Relaxed structures from a DFT study of Zn on Si's site near the interface of amorphous SiO2 on amorphous InGaZnO4

They can include metastable forms and reference structures, such as a clean host or a free molecule. Learned potentials proposed many of the starting structures, and made any amorphous part.

A periodic cell (Ga20In20O150Si34Zn21), relaxed in r2SCAN:
245
Lattice="11 0 0 0 11 0 0 0 26.3236" pbc="T T T"
O 1.407 2.317 0.004
O 6.453 4.272 0.186
Si 9.289 9.882 0.17
O 7.072 1.625 0.3
O 7.61 9.708 0.3
O 9.802 0.347 0.434
O 4.597 2.395 0.449
In 4.879 5.612 0.53
O 1.359 7.643 0.508
Zn 9.035 2.009 0.633
Ga 6.34 0.027 0.716
Zn 0.145 6.039 0.739
O 2.612 10.915 0.767
O 6.507 7.064 0.874
O 9.854 8.854 1.31
O 9.267 5.959 1.414
In 1.811 1.369 2.017
In 8.189 7.55 2.014
Ga 0.693 8.704 2.03
Zn 3.976 9.9 1.984
O 8.902 3.205 2.159
O 0.794 4.927 2.285
O 5.816 10.782 2.44
O 4.287 5.48 2.526
O 2.619 8.644 2.761
Ga 10.466 3.758 2.864
Zn 2.578 4.571 2.928
O 0.639 10.384 3.002
O 5.9 2.919 3.116
O 0.286 2.134 3.211
O 3.304 0.208 3.348
O 10.947 7.564 3.297
O 2.919 2.764 3.429
Zn 7.735 2.488 3.453
Ga 5.543 4.636 3.665
Zn 3.625 7.236 3.703
O 7.963 8.584 3.76
Zn 7.137 10.289 3.845
O 7.004 5.722 3.924
In 4.964 1.278 3.954
Ga 2.11 10.03 4.106
O 8.412 0.796 4.171
Zn 0.535 5.991 4.213
In 10.512 0.684 4.535
O 5.056 8.191 4.466
O 10.199 4.534 4.579
O 2.447 5.879 4.558
In 9.779 8.282 4.832
Zn 6.702 7.397 5.046
Ga 2.462 2.265 5.157
O 6.049 10.99 5.307
O 1.587 0.662 5.375
O 4.748 4.649 5.364
O 7.203 3.155 5.53
In 8.27 4.961 5.457
O 2.44 9.11 5.643
O 10.461 9.94 5.742
O 4.171 1.958 5.861
O 8.549 6.984 5.935
Zn 4.943 9.346 5.986
O 0.157 7.019 6.071
Ga 3.118 5.069 6.17
In 7.822 1.24 6.309
O 9.996 1.873 6.262
O 1.802 3.633 6.277
Zn 10.786 3.649 6.361
Ga 1.737 7.737 6.621
Ga 5.563 3.556 6.667
O 6.196 7.989 7.048
In 1.898 10.606 7.226
O 9.403 4.802 7.319
O 2.89 6.492 7.284
Ga 9.94 6.654 7.503
O 4.142 10.18 7.541
O 8.076 10.567 7.524
Ga 4.456 0.995 7.607
O 6.054 1.896 7.582
O 6.585 4.943 7.588
Zn 9.959 9.94 7.628
O 3.952 4.021 7.839
Ga 7.499 8.873 7.965
O 2.704 1.344 8.139
O 1.527 8.718 8.224
Zn 10.275 1.712 8.326
O 9.225 8.194 8.287
O 8.42 2.262 8.432
Ga 2.342 3.118 8.363
Zn 5.709 6.615 8.403
O 0.256 0.069 8.467
Ga 7.91 4.062 8.601
O 0.5 3.294 8.713
O 0.335 6.199 8.762
Ga 6.763 1.516 9.369
In 2.268 6.971 9.38
O 4.317 7.63 9.447
O 4.991 0.727 9.641
Ga 10.737 4.715 9.651
O 6.821 9.113 9.674
In 4.722 9.621 9.716
Zn 4.778 4.114 9.793
O 6.565 3.347 9.903
O 8.907 4.927 9.92
Zn 0.889 9.677 10.001
O 3.078 3.067 10.175
O 6.289 6.151 10.417
O 3.455 5.571 10.561
O 2.818 10.149 10.709
O 7.63 0.757 10.806
In 3.112 1.162 10.931
In 8.337 9.746 10.935
O 10.302 10.391 10.87
O 1.383 8.016 11.075
Ga 7.922 5.857 11.235
O 0.499 4.996 11.319
Ga 4.765 6.734 11.303
O 9.762 2.56 11.437
Zn 2.321 4.262 11.503
O 9.004 7.26 11.709
In 7.731 2.658 11.809
Ga 10.582 0.951 11.855
O 1.276 1.663 11.961
O 4.768 8.517 11.987
O 5.702 2.521 12.323
In 0.156 6.918 12.369
O 7.633 4.638 12.588
Zn 10.555 3.884 12.651
In 2.709 8.953 12.69
O 7.619 9.511 12.867
O 3.594 1.107 13.01
O 4.585 5.716 13.039
O 9.929 0.088 13.423
O 2.464 4.171 13.43
O 2.219 6.879 13.362
Si 5.097 1.528 13.492
Ga 5.782 9.189 13.478
O 5.929 0.136 13.616
Zn 8.552 7.907 13.551
O 10.443 8.427 13.696
O 1.396 10.212 13.7
O 10.401 5.521 13.783
Zn 7.905 0.207 13.886
In 5.96 4.204 13.881
Si 3.133 5.625 13.86
In 1.919 2.039 14.007
O 8.216 2.12 14.038
O 10.863 2.692 14.142
Si 10.872 9.928 14.122
O 6.657 7.707 14.316
O 4.109 9.191 14.454
O 5.067 2.516 14.744
Si 9.476 2.574 14.988
Si 9.813 5.474 15.292
O 3.442 5.63 15.448
O 8.684 6.667 15.4
O 6.396 5.279 15.508
O 9.106 4.048 15.554
Si 7.023 6.72 15.567
O 10.474 10.079 15.701
O 2.038 1.99 16.006
Si 4.093 9.661 16.022
O 9.754 1.592 16.241
O 5.451 10.514 16.225
O 7.957 10.783 16.318
O 10.96 5.676 16.404
O 2.81 10.53 16.418
Si 9.561 0.037 16.621
O 4.481 3.718 16.977
Si 3.646 5.074 16.962
O 6.647 7.427 16.963
O 4.195 8.424 17.04
Si 2.497 0.964 17.138
Si 6.579 0.153 17.161
O 6.349 1.744 17.318
O 2.175 4.823 17.601
Si 0.659 5.336 17.814
Si 5.263 7.486 17.808
Si 5.022 2.517 17.882
O 4.484 6.085 17.913
O 3.822 1.43 17.974
O 9.896 10.747 18.157
O 1.349 0.721 18.258
O 6.618 10.493 18.634
O 10.822 4.257 18.688
O 0.696 6.717 18.651
Si 0.009 0.464 19.103
O 5.762 8.071 19.236
O 5.465 3.137 19.318
O 10.339 1.845 19.583
O 2.714 8.063 19.674
Si 5.955 9.592 19.799
Si 10.632 3.355 20.016
Si 1.449 7.103 20.011
O 4.434 10.054 20.168
O 0.266 10.544 20.385
Si 4.985 3.812 20.694
O 5.135 5.43 20.771
O 1.965 5.787 20.802
Si 3.474 8.931 20.826
O 3.413 3.519 20.858
O 0.453 7.964 20.947
O 0.92 3.382 20.983
O 9.425 3.874 20.968
O 6.819 9.668 21.149
Si 2.14 4.307 21.43
Si 0.745 9.474 21.482
O 4.343 7.877 21.687
O 2.339 9.633 21.735
O 5.791 3.177 21.925
Si 5.178 6.532 21.957
O 6.732 6.867 22.18
Si 9.153 3.753 22.556
O 6.25 0.701 22.738
Si 6.856 10.198 22.696
O 8.132 2.548 22.867
O 10.956 9.662 22.861
Si 6.543 2.255 23.001
O 2.308 4.476 23.048
O 9.088 7.767 22.956
O 8.509 5.15 23.053
O 8.434 10.332 23.073
Si 7.95 6.654 23.198
O 4.535 5.916 23.331
O 10.52 3.542 23.444
Si 9.54 9.237 23.483
O 6.117 9.231 23.734
Si 3.157 5.431 24.05
O 6.005 2.696 24.465
O 2.232 6.704 24.486
O 3.361 0.859 24.622
O 7.408 6.722 24.74
Si 10.529 3.957 25.016
O 9.696 9.206 25.085
O 2.655 9.28 25.085
O 10.435 5.547 25.298
Zn 3.196 2.579 25.422
O 3.582 4.593 25.384
In 6.09 8.324 25.539
O 9.121 3.396 25.621
Si 3.336 10.663 25.633
Si 2.532 7.781 25.666
O 0.817 3.641 26.041
Si 5.988 2.748 26.088
In 8.249 5.312 26.079
O 4.059 7.426 26.195
O 4.882 10.146 26.237

A periodic cell (Ga20In20O150Si34Zn21), relaxed in r2SCAN:
245
Lattice="11 0 0 0 11 0 0 0 26.3236" pbc="T T T"
O 6.204 1.449 0.098
Si 9.153 10.149 0.236
O 7.649 9.34 0.33
O 6.495 4.104 0.39
O 1.42 7.573 0.396
O 3.837 2.741 0.463
In 4.885 5.323 0.493
O 4.896 9.823 0.489
O 0.767 2.391 0.639
Zn 7.874 2.549 0.617
Zn 0.317 5.885 0.565
O 8.57 0.569 0.751
O 9.48 6.34 0.774
O 2.318 10.688 0.802
O 6.6 6.912 0.917
Ga 6.631 10.885 0.889
O 10.055 9.266 1.252
In 8.403 7.734 1.783
Ga 0.83 8.714 1.931
In 1.881 1.143 2.157
O 8.81 3.272 2.246
O 0.846 4.76 2.198
O 4.279 5.324 2.521
Zn 4.58 9.408 2.531
O 6.171 10.763 2.631
Ga 10.515 3.539 2.769
O 2.616 8.457 2.781
Zn 2.607 4.348 2.951
O 10.883 7.493 3.075
O 0.751 10.309 3.114
O 5.975 2.776 3.155
O 3.532 10.944 3.332
O 0.384 2.045 3.371
O 3.006 2.554 3.476
Zn 7.827 2.395 3.593
Ga 5.578 4.501 3.63
Zn 3.631 7.001 3.618
O 8.072 8.503 3.67
O 6.984 5.629 3.947
In 5.068 1.146 4.029
Zn 0.544 5.922 4.017
Ga 2.257 9.856 4.106
Zn 7.38 10.238 4.054
O 5.065 8.213 4.167
O 8.552 0.763 4.364
O 10.253 4.455 4.492
O 2.433 5.717 4.517
In 10.649 0.578 4.668
In 9.882 8.195 4.754
Zn 6.741 7.368 4.862
Ga 2.545 2.16 5.229
O 4.765 4.542 5.342
O 1.747 0.523 5.417
In 8.335 4.913 5.385
O 6.105 10.844 5.401
O 7.278 3.094 5.586
O 2.643 8.979 5.658
O 10.594 9.785 5.777
O 4.264 1.882 5.914
O 8.615 6.935 5.865
Zn 4.943 9.26 5.937
O 0.229 6.923 5.977
Ga 3.142 4.977 6.152
O 1.856 3.535 6.308
Zn 10.842 3.613 6.272
In 7.958 1.236 6.447
O 10.151 1.809 6.358
Ga 1.787 7.645 6.579
Ga 5.607 3.496 6.676
O 6.209 7.921 6.891
O 2.955 6.414 7.25
O 9.445 4.732 7.268
In 2 10.512 7.272
Ga 9.979 6.584 7.42
O 8.186 10.47 7.504
Ga 4.526 0.927 7.65
O 6.123 1.837 7.63
O 6.607 4.899 7.597
O 4.196 10.114 7.575
Zn 10.05 9.811 7.659
O 4.008 3.963 7.857
Ga 7.521 8.791 7.861
O 2.766 1.29 8.186
O 9.229 8.082 8.247
O 1.534 8.626 8.173
Zn 5.677 6.569 8.32
Zn 10.39 1.67 8.384
Ga 2.401 3.071 8.396
O 8.496 2.208 8.465
O 0.328 10.983 8.488
Ga 7.956 4.017 8.579
O 0.376 6.136 8.691
O 0.572 3.244 8.787
Ga 6.794 1.474 9.419
In 2.278 6.933 9.355
O 4.337 7.587 9.4
Ga 10.766 4.691 9.633
O 6.841 9.038 9.579
O 5.03 0.673 9.679
In 4.755 9.567 9.733
Zn 4.837 4.102 9.804
O 6.624 3.309 9.912
O 8.932 4.919 9.888
Zn 0.901 9.657 10.014
O 3.141 3.047 10.209
O 6.262 6.077 10.404
O 3.442 5.561 10.556
O 2.83 10.111 10.708
O 7.656 0.7 10.845
In 3.126 1.128 10.918
In 8.34 9.651 10.88
O 10.287 10.353 10.856
O 1.368 7.992 11.041
Ga 7.916 5.833 11.196
O 0.501 4.995 11.309
Ga 4.759 6.704 11.293
O 9.764 2.544 11.416
Zn 2.325 4.248 11.495
O 8.971 7.265 11.667
Ga 10.566 0.922 11.829
In 7.74 2.653 11.813
O 1.27 1.616 11.932
O 4.763 8.493 11.962
O 5.704 2.516 12.316
In 0.136 6.915 12.35
Zn 10.547 3.88 12.628
O 7.631 4.641 12.579
In 2.693 8.942 12.681
O 7.586 9.471 12.812
O 3.591 1.104 13.002
O 4.558 5.714 13.049
O 2.191 6.883 13.337
O 9.917 0.071 13.405
O 2.437 4.177 13.427
Si 5.094 1.525 13.485
Zn 8.513 7.88 13.535
Ga 5.762 9.187 13.463
O 5.925 0.128 13.599
O 10.402 8.409 13.681
O 1.367 10.177 13.704
Zn 7.903 0.192 13.75
O 10.353 5.519 13.752
In 5.947 4.205 13.87
Si 3.098 5.633 13.861
In 1.9 2.037 13.967
O 8.2 2.092 14.004
O 10.842 2.683 14.115
Si 10.84 9.904 14.123
O 6.616 7.721 14.325
O 4.089 9.22 14.434
O 5.066 2.513 14.737
Si 9.455 2.552 14.959
Si 9.754 5.459 15.257
O 8.627 6.653 15.375
O 9.055 4.026 15.507
O 6.336 5.287 15.505
O 3.353 5.688 15.456
Si 6.97 6.724 15.571
O 10.413 10.056 15.695
O 2.048 2.042 15.957
Si 4.068 9.698 16.004
O 9.736 1.576 16.213
O 5.427 10.544 16.231
O 10.886 5.661 16.376
O 2.783 10.571 16.392
O 7.929 10.78 16.411
Si 9.534 0.03 16.637
O 4.37 3.77 16.938
Si 3.548 5.137 16.976
O 6.604 7.423 16.975
O 4.155 8.452 17.013
Si 2.492 1.02 17.094
Si 6.537 0.206 17.18
O 6.324 1.809 17.267
O 2.076 4.923 17.636
Si 4.989 2.582 17.815
Si 0.554 5.44 17.821
Si 5.215 7.527 17.81
O 3.823 1.461 17.93
O 4.419 6.13 17.926
O 1.337 0.839 18.211
O 9.935 10.779 18.17
O 0.569 6.894 18.532
O 6.514 10.611 18.687
O 10.69 4.459 18.788
Si 0.006 0.611 19.068
O 5.432 3.231 19.238
O 5.705 8.162 19.223
O 10.272 1.987 19.455
O 2.6 8.113 19.675
Si 5.838 9.682 19.822
Si 1.229 7.287 19.937
Si 10.483 3.456 20.049
O 4.295 10.099 20.149
O 3.211 3.926 20.416
O 0.339 10.837 20.428
Si 4.819 3.944 20.537
O 5.253 5.497 20.735
O 1.566 5.976 20.811
O 0.234 8.238 20.786
Si 3.389 8.944 20.828
O 0.772 3.485 21.026
O 9.219 3.802 21.015
O 6.626 9.77 21.22
Si 1.986 4.496 21.285
Si 0.673 9.654 21.455
O 4.33 7.904 21.639
O 5.25 3.108 21.83
O 2.265 9.613 21.778
Si 5.256 6.611 21.908
O 6.812 7.003 22.122
Si 8.929 3.861 22.61
O 6.099 0.831 22.803
O 10.883 9.866 22.826
Si 6.73 10.338 22.756
O 2.382 4.585 22.857
Si 6.082 2.423 23.01
O 7.579 3.064 23.007
O 8.787 5.431 23.025
O 8.334 10.565 22.963
Si 7.973 6.818 23.224
O 4.625 5.965 23.273
O 9.026 8.042 23.291
O 10.184 3.258 23.471
Si 9.472 9.59 23.528
Si 3.176 5.543 23.89
O 6.132 9.384 23.901
O 2.281 6.858 24.263
O 5.3 2.777 24.39
O 7.234 6.688 24.665
Si 10.488 3.398 25.064
O 2.914 9.233 25.123
O 9.725 9.969 25.081
O 3.974 0.686 25.215
O 3.443 4.787 25.296
O 0.555 4.562 25.45
O 0.252 1.979 25.608
Si 2.631 7.713 25.6
In 5.995 8.208 25.598
Si 4.821 1.996 25.731
O 9.055 3.619 25.765
Zn 2.186 3.507 26.06
Si 3.487 10.415 26.067
In 7.949 5.392 26.156
O 4.107 7.225 26.168

A periodic cell (Ga20In20O150Si34Zn21, net moment 2 μB), relaxed in r2SCAN:
245
Lattice="11 0 0 0 11 0 0 0 26.3236" pbc="T T T"
O 7.027 1.523 0.03
O 6.492 4.264 0.154
Si 9.482 9.922 0.192
O 4.54 10.103 0.241
O 4.721 2.223 0.337
O 7.889 9.52 0.36
O 1.557 7.345 0.454
Zn 8.843 1.962 0.601
In 4.967 5.659 0.574
O 1.854 10.273 0.743
O 9.919 0.402 0.759
Ga 5.556 0.589 0.79
Zn 0.169 5.984 0.825
O 2.025 2.517 1.094
O 6.299 7.293 1.092
O 10.217 8.826 1.129
O 9.241 6.065 1.333
In 0.86 0.867 1.628
In 8.251 7.79 1.719
Ga 1.006 8.66 1.845
O 8.922 3.191 2.119
O 0.803 4.818 2.34
Zn 2.533 3.899 2.353
O 5.985 10.955 2.428
O 4.13 5.315 2.479
Zn 4.539 9.495 2.574
O 2.714 8.548 2.764
Ga 10.476 3.651 2.933
O 5.938 2.884 3.105
O 0.603 10.288 3.144
O 0.144 7.502 3.154
O 3.494 0.037 3.327
O 0.315 2.058 3.308
Zn 7.76 2.502 3.466
Zn 3.624 7.04 3.609
O 8.084 8.65 3.601
Ga 5.39 4.539 3.689
O 3.251 2.897 3.774
Zn 7.323 10.399 3.761
O 6.856 5.653 3.931
In 4.925 1.313 4.022
Ga 2.203 10.005 4.048
Zn 0.681 5.911 4.086
O 8.511 0.878 4.231
O 5.079 8.29 4.16
O 10.198 4.511 4.589
In 9.926 8.223 4.643
In 10.591 0.645 4.689
Zn 6.773 7.472 4.759
O 2.441 6.17 4.895
Ga 2.489 2.256 5.269
O 6.127 10.974 5.253
O 4.759 4.652 5.445
In 8.231 4.991 5.388
O 1.665 0.638 5.453
O 7.212 3.142 5.593
O 2.582 9.11 5.616
O 10.424 9.854 5.745
O 8.58 7.016 5.773
Zn 4.973 9.402 5.855
O 4.205 1.924 6.028
O 0.202 7.007 6.039
Ga 3.133 5.004 6.237
In 7.836 1.208 6.334
O 10.027 1.857 6.362
O 1.785 3.624 6.383
Zn 10.748 3.663 6.369
Ga 1.92 7.578 6.403
Ga 5.573 3.495 6.7
O 6.155 8.008 6.843
In 1.976 10.507 7.24
O 9.341 4.821 7.294
O 3.157 6.492 7.36
Ga 9.974 6.657 7.415
Zn 9.958 9.845 7.609
O 4.21 10.164 7.55
O 8.073 10.536 7.574
Ga 4.482 0.98 7.708
O 6.112 1.846 7.651
O 6.482 4.921 7.679
O 3.953 3.971 7.902
Ga 7.457 8.802 7.874
Zn 5.268 6.631 7.96
O 1.557 8.61 8.105
O 2.714 1.28 8.316
O 9.171 8.116 8.253
Zn 10.316 1.656 8.361
Ga 2.349 3.091 8.435
O 0.28 10.977 8.448
O 8.462 2.267 8.518
Ga 7.904 4.076 8.588
O 0.353 6.134 8.696
O 0.508 3.238 8.805
In 2.234 6.994 9.338
Ga 6.835 1.472 9.405
O 4.343 7.632 9.445
Ga 10.726 4.702 9.642
O 6.816 9.044 9.613
O 5.039 0.699 9.711
In 4.747 9.609 9.705
Zn 4.853 4.223 9.786
O 8.896 4.922 9.929
Zn 0.875 9.653 9.938
O 6.587 3.282 9.988
O 3.139 3.102 10.24
O 6.201 5.968 10.549
O 3.375 5.64 10.559
O 2.813 10.112 10.69
In 3.065 1.138 10.804
O 10.261 10.344 10.822
O 7.636 0.725 10.916
In 8.325 9.632 10.879
O 1.335 8.032 11.051
Ga 7.901 5.886 11.198
Ga 4.727 6.774 11.243
O 0.471 5.013 11.318
O 9.8 2.564 11.422
Zn 2.313 4.305 11.49
O 8.951 7.32 11.667
Ga 10.544 0.909 11.773
In 7.79 2.712 11.774
O 1.253 1.577 11.895
O 4.743 8.525 12.009
In 0.133 6.925 12.345
O 5.74 2.62 12.457
O 7.74 4.672 12.605
Zn 10.558 3.897 12.654
In 2.678 8.96 12.662
O 7.552 9.494 12.826
O 3.598 1.13 12.93
O 4.537 5.745 13.031
O 9.928 0.086 13.377
O 2.417 4.183 13.423
O 2.178 6.896 13.36
Si 5.066 1.49 13.459
Zn 8.53 7.926 13.546
Ga 5.749 9.165 13.508
O 5.908 0.146 13.666
Zn 7.913 0.232 13.661
O 10.416 8.433 13.669
O 1.385 10.216 13.722
In 6.023 4.418 13.787
O 10.367 5.539 13.764
In 1.852 1.99 13.897
Si 3.088 5.634 13.852
O 8.204 2.115 13.989
O 10.848 2.687 14.147
Si 10.849 9.929 14.108
O 6.67 7.715 14.36
O 4.083 9.204 14.487
O 5.104 2.645 14.619
Si 9.444 2.558 14.969
Si 9.811 5.463 15.282
O 3.439 5.66 15.431
O 8.698 6.668 15.442
O 9.084 4.039 15.527
O 6.403 5.299 15.53
Si 7.048 6.739 15.621
O 10.417 10.07 15.674
O 2.314 1.98 15.832
Si 4.063 9.634 16.071
O 9.685 1.562 16.213
O 5.416 10.496 16.278
O 10.995 5.63 16.357
O 2.787 10.497 16.524
O 7.929 10.704 16.454
Si 9.524 0.009 16.635
O 4.504 3.689 16.844
Si 3.666 5.059 16.921
O 6.657 7.429 17.015
Si 2.537 1.016 17.084
O 4.18 8.372 17.059
Si 6.545 0.123 17.227
O 6.34 1.73 17.28
O 2.205 4.79 17.562
Si 5.039 2.544 17.84
Si 0.686 5.295 17.774
Si 5.26 7.46 17.848
O 4.523 6.027 17.907
O 3.828 1.471 17.983
O 1.262 1.016 18.073
O 9.961 10.745 18.151
O 10.86 4.195 18.617
O 0.69 6.668 18.616
O 6.497 10.535 18.732
Si 0.045 0.578 19.027
O 5.502 3.263 19.211
O 5.737 8.064 19.272
O 10.241 1.857 19.592
O 2.694 7.884 19.783
Si 5.862 9.581 19.876
Si 10.631 3.364 19.987
Si 1.298 7.091 20.037
O 4.319 9.955 20.233
O 0.583 10.685 20.233
O 3.357 3.949 20.492
Si 4.961 3.952 20.562
O 5.424 5.49 20.793
O 0.279 8.114 20.76
O 0.955 3.277 20.909
O 9.467 4.045 20.888
Si 3.429 8.788 20.922
O 1.557 5.821 21.005
O 6.695 9.671 21.245
Si 2.071 4.329 21.376
Si 0.725 9.557 21.363
O 5.458 3.072 21.801
O 4.343 7.787 21.794
O 2.278 9.471 21.817
Si 5.277 6.503 22.054
O 6.759 7.014 22.402
Si 9.105 3.889 22.46
O 7.958 2.761 22.599
O 10.823 9.894 22.622
O 6.164 0.772 22.743
Si 6.756 10.267 22.775
Si 6.417 2.347 22.852
O 2.441 4.257 22.959
O 8.581 5.291 23.086
O 8.332 10.444 23.102
O 9.123 7.92 23.195
O 10.436 3.517 23.303
O 4.633 5.704 23.317
Si 8.002 6.773 23.384
Si 9.545 9.467 23.475
O 6.04 9.376 23.896
Si 3.244 5.207 24.015
O 5.961 2.887 24.31
O 2.273 6.48 24.334
Si 10.612 3.643 24.925
O 7.505 6.75 24.942
O 3 0.718 25.049
O 2.63 9.052 24.962
O 9.968 9.724 25.002
O 0.792 2.669 25.429
O 3.596 4.432 25.409
O 10.646 5.186 25.44
O 9.102 3.221 25.496
Si 2.592 7.54 25.515
Zn 2.827 2.526 25.587
In 6.076 8.492 25.705
Si 2.968 10.375 25.845
Si 6.051 2.792 25.902
O 4.163 7.281 25.93
In 8.425 5.157 26.032

A periodic cell (Ga20In20O150Si34Zn21, charge -2), relaxed in r2SCAN:
245
Lattice="11 0 0 0 11 0 0 0 26.3236" pbc="T T T"
O 7.062 1.512 0.011
O 4.753 2.207 0.244
O 6.493 4.255 0.163
O 4.527 10.096 0.246
Si 9.444 9.927 0.254
O 1.543 7.314 0.446
O 7.854 9.514 0.44
Zn 8.911 1.981 0.503
In 4.927 5.608 0.568
Zn 0.169 5.913 0.744
O 1.824 10.2 0.745
O 9.918 0.396 0.804
Ga 5.547 0.604 0.771
O 6.306 7.236 1.08
O 10.198 8.81 1.147
O 2.279 2.269 1.238
O 9.251 6.04 1.334
In 0.913 0.876 1.653
In 8.243 7.749 1.747
Ga 1.004 8.647 1.831
O 8.944 3.173 2.068
O 0.82 4.78 2.287
Zn 2.522 3.737 2.359
O 5.97 10.976 2.419
O 4.14 5.313 2.495
Zn 4.537 9.51 2.593
O 2.716 8.536 2.768
Ga 10.476 3.646 2.915
O 5.945 2.885 3.103
O 0.157 7.502 3.164
O 0.61 10.288 3.157
O 3.514 0.012 3.415
O 0.325 2.08 3.354
Zn 7.77 2.479 3.401
Zn 3.635 7.017 3.587
O 8.08 8.637 3.615
Ga 5.377 4.53 3.71
Zn 7.322 10.398 3.739
O 3.308 2.982 3.913
O 6.863 5.642 3.94
In 4.925 1.334 4.045
Zn 0.718 5.888 4.021
Ga 2.197 9.972 4.062
O 8.517 0.875 4.212
O 5.081 8.282 4.16
O 10.195 4.533 4.563
In 10.601 0.636 4.682
In 9.93 8.196 4.655
Zn 6.769 7.455 4.772
O 2.442 6.161 4.894
O 6.141 10.968 5.243
Ga 2.507 2.239 5.33
In 8.219 4.979 5.418
O 1.667 0.632 5.489
O 4.801 4.688 5.489
O 7.212 3.125 5.59
O 2.578 9.092 5.634
O 10.407 9.847 5.735
O 8.582 7.005 5.794
Zn 4.986 9.404 5.85
O 4.227 1.909 6.079
O 0.208 7.007 6.057
Ga 3.145 4.99 6.226
In 7.857 1.202 6.321
O 10.053 1.861 6.343
Zn 10.767 3.666 6.317
O 1.801 3.622 6.435
Ga 1.928 7.556 6.414
Ga 5.591 3.485 6.726
O 6.159 7.992 6.838
O 9.387 4.805 7.296
In 2.005 10.497 7.26
O 3.156 6.465 7.366
Ga 9.994 6.644 7.433
O 6.551 4.927 7.639
Zn 9.969 9.843 7.604
O 4.229 10.146 7.557
O 8.079 10.519 7.56
Ga 4.508 0.962 7.748
O 6.147 1.818 7.652
O 4.002 3.959 7.942
Ga 7.471 8.782 7.86
Zn 5.301 6.594 7.97
O 1.583 8.601 8.129
O 2.736 1.268 8.341
Zn 10.362 1.664 8.344
O 9.19 8.111 8.261
O 0.291 10.964 8.443
O 8.508 2.246 8.483
Ga 2.391 3.08 8.475
Ga 7.935 4.052 8.591
O 0.37 6.128 8.718
O 0.552 3.215 8.863
Ga 6.887 1.448 9.384
In 2.261 6.977 9.351
O 4.37 7.598 9.448
O 6.838 9.009 9.602
O 5.072 0.671 9.71
Ga 10.747 4.687 9.652
In 4.771 9.578 9.716
Zn 4.899 4.178 9.848
O 6.649 3.276 9.927
O 8.919 4.907 9.936
Zn 0.911 9.649 9.942
O 3.184 3.087 10.278
O 6.205 5.924 10.549
O 3.372 5.632 10.595
O 2.841 10.108 10.706
In 8.367 9.616 10.843
O 10.312 10.324 10.849
O 7.698 0.681 10.861
In 3.14 1.132 10.886
O 1.353 8.02 11.058
Ga 7.896 5.817 11.238
O 0.487 4.989 11.332
Ga 4.746 6.731 11.28
O 9.778 2.529 11.439
Zn 2.324 4.282 11.517
O 8.962 7.26 11.666
Ga 10.581 0.903 11.796
In 7.751 2.672 11.774
O 1.284 1.588 11.929
O 4.758 8.502 12.005
O 5.738 2.517 12.335
In 0.143 6.907 12.339
Zn 10.535 3.867 12.643
O 7.702 4.619 12.644
In 2.694 8.949 12.666
O 7.585 9.475 12.781
O 3.614 1.108 12.991
O 4.569 5.707 13.058
O 9.942 0.068 13.388
O 2.2 6.891 13.359
Si 5.111 1.528 13.49
O 2.437 4.188 13.458
Zn 8.525 7.903 13.517
Ga 5.77 9.193 13.479
O 5.937 0.128 13.622
Zn 7.921 0.225 13.619
O 10.358 5.515 13.743
O 10.412 8.405 13.671
O 1.388 10.167 13.737
In 1.919 2.034 13.942
In 5.967 4.212 13.863
Si 3.12 5.641 13.865
O 8.224 2.093 14.025
O 10.868 2.676 14.141
Si 10.85 9.899 14.113
O 6.667 7.737 14.341
O 4.105 9.217 14.482
O 5.086 2.517 14.742
Si 9.478 2.541 14.978
Si 9.801 5.458 15.258
O 8.677 6.648 15.408
O 6.377 5.298 15.504
O 3.433 5.71 15.453
O 9.121 4.023 15.552
Si 7.024 6.729 15.577
O 10.405 10.036 15.681
O 2.128 2.032 15.929
Si 4.089 9.689 16.048
O 9.739 1.549 16.228
O 10.993 5.696 16.314
O 5.438 10.549 16.27
O 2.805 10.554 16.476
O 7.944 10.73 16.499
Si 9.544 0.001 16.644
O 4.463 3.761 16.92
Si 3.658 5.134 16.951
O 6.664 7.441 16.978
Si 2.525 1.04 17.105
O 4.203 8.446 17.068
Si 6.553 0.179 17.233
O 6.367 1.784 17.309
O 2.189 4.924 17.597
Si 0.65 5.366 17.744
Si 5.04 2.582 17.832
Si 5.285 7.514 17.828
O 4.524 6.102 17.927
O 3.847 1.489 17.959
O 1.333 0.943 18.195
O 9.999 10.727 18.158
O 10.843 4.214 18.53
O 0.563 6.718 18.622
O 6.479 10.59 18.743
Si 0.034 0.588 19.062
O 5.494 3.255 19.239
O 5.776 8.102 19.256
O 10.216 1.899 19.526
O 2.61 7.925 19.733
Si 10.607 3.409 19.91
Si 5.847 9.617 19.867
Si 1.217 7.138 20.023
O 4.287 9.956 20.188
O 3.327 4.051 20.445
O 0.454 10.759 20.357
Si 4.927 3.964 20.563
O 0.93 3.327 20.839
O 9.434 4.119 20.769
O 5.463 5.478 20.81
O 0.224 8.167 20.771
Si 3.385 8.797 20.87
O 1.492 5.871 20.988
Si 2.032 4.382 21.341
O 6.644 9.709 21.255
Si 0.692 9.585 21.416
O 4.275 7.763 21.725
O 5.318 3.054 21.823
O 2.265 9.499 21.788
Si 5.241 6.516 22.041
Si 9.033 3.958 22.334
O 7.89 2.816 22.409
O 6.684 7.112 22.407
O 10.867 9.854 22.742
O 6.159 0.801 22.756
Si 6.386 2.383 22.81
Si 6.76 10.301 22.783
O 2.41 4.286 22.916
O 8.473 5.347 22.942
O 8.354 10.48 23.028
O 10.349 3.602 23.184
O 9.075 7.948 23.19
O 4.599 5.717 23.298
Si 7.941 6.81 23.358
Si 9.515 9.481 23.502
O 6.094 9.421 23.94
Si 3.219 5.195 24.009
O 6.06 2.955 24.281
O 2.254 6.473 24.328
Si 10.559 3.699 24.814
O 7.464 6.748 24.916
O 2.632 9.031 24.954
O 9.858 9.743 25.04
O 2.94 0.695 25.059
O 0.735 2.819 25.346
O 10.522 5.267 25.33
O 9.047 3.251 25.397
O 3.586 4.433 25.397
Si 2.585 7.523 25.516
Zn 2.639 2.498 25.675
In 6.055 8.489 25.74
Si 6.094 2.784 25.871
O 4.154 7.267 25.939
Si 2.94 10.356 25.856
In 8.392 5.172 26.027
